Simulation summary

CaN2 (calcium diazenide) (Pa-3, no. 205) by r2SCAN+rVV10 -> atomic volume 14 Å3/atom
BaCuSn (P63/mmc) by DFT (PBE) -> calculated band gap 0.0 eV
AgGaSnSe4 (I-4, no. 82) by r2SCAN+rVV10 -> formation energy -0.5 eV atom⁻¹
Li3Mg2ZnN3 (I-4m2, no. 119) by DFT (r2SCAN) -> formation energy -0.6 eV atom⁻¹
NaPtCd2 (Fm-3m, no. 225) by DFT (r2SCAN) -> magnetic moment 0.0 μ_B/atom
Ba2PoTe4 (C2/m, no. 12) by r2SCAN+rVV10 -> density 5.87 g/cc, cohesive energy (E_coh) 3.53 eV atom⁻¹, Fermi-level density of states 0.215 per eV per atom
LiV2F5 (Imm2, no. 44) by r2SCAN+U -> largest atomic magnetic moment 2.26 μB, μ_0M 0.00 T, energy gain of the FM state over the most stable alternative spin configuration -5 meV per magnetic atom
GdTa4C5 (R-3m, no. 166) by DFT (r2SCAN) -> calculated band gap 0.0 eV